formula  space group  method  ΔHf [eV/atom]
CaPd2P2  I4/mmm  MACE-MPA-0 (machine-learned potential)  -0.85